DFT results

dinickel silicide (space group Pnma, orthorhombic), interstitial Na (Na_i) diffusion, c > a > b
functional: RPBE on r2SCAN geometries
remark: not checked against measurements; the whole cell distorts, so it may depend on the cell's size
migration energy along [010]: 1.28 eV
barrier to long-range 3D migration: 1.73 eV
formation energy of the highest transition state for Na migration, referenced to bulk Na: 6.21 eV

dimolybdenum carbide (space group Pbcn, orthorhombic), interstitial Ga (Ga_i) diffusion, a < c < b
functional: optB86b-vdW on r2SCAN geometries
remark: not checked against measurements
migration energy along [001]: 1.31 eV
barrier to long-range 3D migration: 2.17 eV
formation energy of the highest transition state for Ga migration, referenced to bulk Ga: 5.75 eV

TiB2 (space group P6/mmm), Zn migration by the vacancy mechanism, on Ti's site, paired with a vacancy of Ti
functional: PBEsol on r2SCAN geometries
remark: not checked against measurements; an upper bound; activation energies built on it missed their lab check
migration energy in the (001) plane: 5.24 eV
upper limit on the migration energy for diffusion in all three dimensions: 8.84 eV
maximum saddle-point energy of the dopant-moving jumps, with the lowest dopant–vacancy pair as zero: 0.66 eV

diffusion of the pair of substitutional W and a vacancy on Al sites along the Σ3 (112)[1-10] symmetric tilt grain boundary in CsCl-type IrAl
functional: RPBE
remark: not checked against measurements; may depend on the cell's width; a path might leave an antisite behind; not relaxed in its magnetic state
migration barrier along [11-1]: 3.82 eV

Ti5Si3 (space group P63/mcm), Nb migration by the interstitial mechanism
functional: PBEsol on r2SCAN geometries
remark: not checked against measurements
migration energy along [001]: 0.82 eV
barrier to long-range 3D migration: 3.38 eV
formation energy of the highest transition state for Nb migration, referenced to bulk Nb: 3.53 eV
true interstitial energy above the ground-state configuration on a host lattice site: 0.28 eV
interstitial migration energy E_m along a path that never takes a substitutional site: 0.54 eV

tungsten carbide (space group P-6m2, hexagonal), interstitial Pd (Pd_i) diffusion
functional: optB86b-vdW on r2SCAN geometries
remark: not checked against measurements
migration energy in the (001) plane: 1.62 eV
upper limit on the migration energy for diffusion in all three dimensions: 3.71 eV
formation energy of the highest transition state for Pd migration, referenced to bulk Pd: 12.91 eV

diffusion of the pair of substitutional Cu and a vacancy on Ti sites along the Σ5 (210)[001] symmetric tilt grain boundary in rock-salt TiN
functional: RPBE
remark: not checked against measurements; may depend on the cell's width
migration barrier along [1-20]: 3.11 eV
excess migration barrier over bulk for the easiest direction: -0.06 eV
migration barrier in the easiest direction minus the bulk's, plus the segregation energy: -1.23 eV

cubic boron arsenide (space group F-43m, cubic), interstitial Ni (Ni_i) diffusion, path: the lowest for long-range travel, charge 0
functional: DFT-PBEsol
remark: not checked against measurements
migration energy: 1.04 eV
ΔV_m (> 0 if the migration barrier rises under compression): 0.7 Å³
biaxial strain sensitivity of the activation energy for migration, (001) plane, tension positive: -9 meV/%
lowest (signed) strain coefficient of the migration energy among orientations, under uniaxial tension along [110]: -5 meV/%
highest change in migration barrier per unit tensile strain over all orientations, uniaxial stress along [110]: -5 meV/%

diffusion of the pair of substitutional Al and a vacancy on Ta sites along the (11-22) twin boundary in WC-type TaN
functional: RPBE
remark: not checked against measurements
migration barrier along [1-100]: 2.51 eV
migration barrier along [11-2-3]: 2.51 eV

ditungsten carbide (space group P-31m, trigonal), vacancy-mediated vanadium diffusion, substitutional on the W site, paired with V_W
functional: RPBE on r2SCAN geometries
remark: not checked against measurements; activation energies built on it missed their lab check
migration energy along [001]: 2.55 eV
upper limit on the migration energy for diffusion in all three dimensions: 2.72 eV
maximum saddle-point energy of the dopant-moving jumps, with the lowest dopant–vacancy pair as zero: 2.21 eV

W (space group Im-3m), Be migration by the vacancy mechanism, on W's site, paired with a vacancy of W
functional: PBEsol on r2SCAN geometries
remark: not checked against measurements
barrier to long-range 3D migration: 1.74 eV
maximum saddle-point energy of the dopant-moving jumps, with the lowest dopant–vacancy pair as zero: 0.30 eV
solute–vacancy binding energy (positive = attractive): 0.01 eV

Ni2Al3 (space group P-3m1, trigonal), vacancy-mediated Re diffusion, substitutional on the Al site, paired with V_Al
functional: PBEsol on r2SCAN geometries
remark: not checked against measurements; activation energies built on it missed their lab check
migration energy in the (001) plane: 1.51 eV
upper limit on the migration energy for diffusion in all three dimensions: 1.76 eV
maximum saddle-point energy of the dopant-moving jumps, with the lowest dopant–vacancy pair as zero: 1.51 eV

OsAl (space group Pm-3m, cubic), vacancy-mediated Co diffusion, substitutional on the Al site, paired with V_Al
functional: optB86b-vdW on r2SCAN geometries
remark: not checked against measurements; an upper bound; activation energies built on it missed their lab check
barrier to long-range 3D migration: 3.80 eV
maximum saddle-point energy of the dopant-moving jumps, with the lowest dopant–vacancy pair as zero: 1.88 eV

molybdenum disilicide (space group I4/mmm, tetragonal), interstitial Cd (Cd_i) diffusion
functional: PBEsol on r2SCAN geometries
remark: not checked against measurements; a lower, disordered structure isn't counted
migration energy in the (001) plane: 1.06 eV
upper limit on the migration energy for diffusion in all three dimensions: 3.45 eV

rhenium (space group P63/mmc, hexagonal), vacancy-mediated Ge diffusion, substitutional on the Re site, paired with V_Re
functional: optB86b-vdW on r2SCAN geometries
remark: not checked against measurements
barrier to long-range 3D migration: 1.73 eV
maximum saddle-point energy of the dopant-moving jumps, with the lowest dopant–vacancy pair as zero: 0.75 eV
solute–vacancy binding energy (positive = attractive): 0.40 eV

HfC (space group Fm-3m), Si migration by the vacancy mechanism, on C's site, paired with a vacancy of C
functional: DFT (r2SCAN)
remark: not checked against measurements; activation energies built on it missed their lab check
barrier to long-range 3D migration: 3.15 eV
maximum saddle-point energy of the dopant-moving jumps, with the lowest dopant–vacancy pair as zero: 3.00 eV

palladium silicide (space group P-62m, hexagonal), vacancy-mediated Ru diffusion, substitutional on the Pd site, paired with V_Pd
functional: optB86b-vdW on r2SCAN geometries
remark: not checked against measurements; activation energies built on it missed their lab check
migration energy along [001]: 1.45 eV
upper limit on the migration energy for diffusion in all three dimensions: 1.77 eV
maximum saddle-point energy of the dopant-moving jumps, with the lowest dopant–vacancy pair as zero: 1.45 eV

diffusion of the pair of substitutional P and a vacancy on Si sites along the (110) twin boundary in MnP-type NiSi
functional: DFT-PBEsol
remark: not checked against measurements
migration barrier along [001]: 1.88 eV
migration barrier along [1-10]: 1.88 eV
excess migration barrier over bulk for the easiest direction: 0.30 eV
migration barrier in the easiest direction minus the bulk's, plus the segregation energy: -0.48 eV

diffusion of the pair of substitutional S and a vacancy on Sc sites in bulk Al3Sc
functional: RPBE
remark: the same calculation in r2SCAN missed its lab check; a path might leave an antisite behind
E_m: 2.70 eV

fluorite calcium fluoride, interstitial Sn (Sn_i) diffusion, path: the lowest for long-range travel, charge 0
functional: DD-r2SCAN
remark: depends on the cell's size; not checked against measurements
migration energy: 1.22 eV

TiAlN2 (space group I41/amd, tetragonal), interstitial Be (Be_i) diffusion, ordered alloy
functional: optB86b-vdW on r2SCAN geometries
remark: not checked against measurements
migration energy along [001]: 1.41 eV
barrier to long-range 3D migration: 1.68 eV
formation energy of the highest transition state for Be migration, referenced to bulk Be: 5.56 eV

Ti2AlN (space group P63/mmc, hexagonal), vacancy-mediated Ga diffusion, substitutional on the Al site, paired with V_Al
functional: DFT (r2SCAN)
remark: not checked against measurements; activation energies built on it missed their lab check
migration energy in the (001) plane: 0.78 eV
maximum saddle-point energy of the dopant-moving jumps, with the lowest dopant–vacancy pair as zero: 0.67 eV

zinc-blende gallium phosphide, interstitial Ge (Ge_i) diffusion, path: the lowest for long-range travel, charge +2
functional: DFT (r2SCAN)
remark: not checked against measurements
migration energy: 1.28 eV

diffusion of the pair of substitutional Cl and a vacancy on Si sites along the coincidence interface of Si-terminated CoSi2(111) with β-Si3N4(0001), surface cell ratio 4:1, misorientation 0°, ε1 = -1.2% and ε2 = -1.2% in Si3N4
functional: DFT (r2SCAN)
remark: this method missed its lab check; an idealized interface; depends on the coverage, as the cell is narrow
migration barrier along [-101]: 2.55 eV
migration barrier along [1-21]: 2.55 eV
excess migration barrier over bulk for the easiest direction: 0.61 eV
migration barrier in the easiest direction minus the bulk's, plus the segregation energy: -0.87 eV

diffusion of the pair of substitutional S and a vacancy on Si sites along the coincidence interface of tetragonal MoSi2(110) with Ti-terminated TiN(111), surface cell ratio 4:9, misorientation 0.1°, ε1 = 0.9% and ε2 = 0.6% in TiN
functional: DFT-PBEsol
remark: the same calculation in r2SCAN missed its lab check; an idealized interface
migration barrier along [-111]: 2.91 eV
migration energy in the plane, orthogonal to [-111]: 2.91 eV
excess migration barrier over bulk for the easiest direction: 1.79 eV
migration barrier in the easiest direction minus the bulk's, plus the segregation energy: 0.06 eV

diffusion of the pair of substitutional Ta and a vacancy on Si sites along the Σ11 (113)[1-10] symmetric tilt grain boundary in fluorite NiSi2
functional: DFT (r2SCAN)
remark: not checked against measurements
migration barrier along [1-10]: 2.56 eV
migration barrier along [33-2]: 3.54 eV
excess migration barrier over bulk for the easiest direction: 0.90 eV
migration barrier in the easiest direction minus the bulk's, plus the segregation energy: -0.75 eV

Ti2AlC (space group P63/mmc), Be migration by the interstitial mechanism
functional: DFT (r2SCAN)
remark: not checked against measurements
migration energy in the (001) plane: 0.81 eV
upper limit on the migration energy for diffusion in all three dimensions: 4.19 eV
formation energy of the highest transition state for Be migration, referenced to bulk Be: 1.12 eV

diffusion of the pair of substitutional Al and a vacancy on Ti sites along the (131) twin boundary in C54 TiSi2, axes ordered a < b < c
functional: RPBE
remark: not checked against measurements; a path might leave an antisite behind; a lower path may exist
migration barrier along [10-1]: 3.47 eV
migration energy in the plane, orthogonal to [10-1]: 4.28 eV
excess migration barrier over bulk for the easiest direction: -0.29 eV
migration barrier in the easiest direction minus the bulk's, plus the segregation energy: -1.82 eV

molybdenum (space group Im-3m, cubic), vacancy-mediated Cd diffusion, substitutional on the Mo site, paired with V_Mo
functional: optB86b-vdW on r2SCAN geometries
remark: not checked against measurements
barrier to long-range 3D migration: 1.32 eV
maximum saddle-point energy of the dopant-moving jumps, with the lowest dopant–vacancy pair as zero: 0.44 eV
solute–vacancy binding energy (positive = attractive): 0.48 eV

diffusion of the pair of substitutional P and a vacancy on Ni sites along the Σ3 (112)[1-10] symmetric tilt grain boundary in CsCl-type NiAl
functional: RPBE
remark: not checked against measurements; a path might leave an antisite behind; may depend on the cell's width; a lower path may exist
migration barrier along [1-10]: 2.33 eV
excess migration barrier over bulk for the easiest direction: 0.51 eV
migration barrier in the easiest direction minus the bulk's, plus the segregation energy: -0.54 eV

hafnium diboride (space group P6/mmm, hexagonal), interstitial Pt (Pt_i) diffusion
functional: DFT (r2SCAN)
remark: not checked against measurements
migration energy in the (001) plane: 4.69 eV
upper limit on the migration energy for diffusion in all three dimensions: 4.93 eV
true interstitial energy above the ground-state configuration on a host lattice site: 4.32 eV
interstitial migration energy E_m along a path that never takes a substitutional site: 0.36 eV

ScAl (space group Pm-3m, cubic), vacancy-mediated Co diffusion, substitutional on the Sc site, paired with V_Sc
functional: RPBE on r2SCAN geometries
remark: not checked against measurements; the whole cell distorts, so it may depend on the cell's size; activation energies built on it missed their lab check
barrier to long-range 3D migration: 1.30 eV
maximum saddle-point energy of the dopant-moving jumps, with the lowest dopant–vacancy pair as zero: 1.30 eV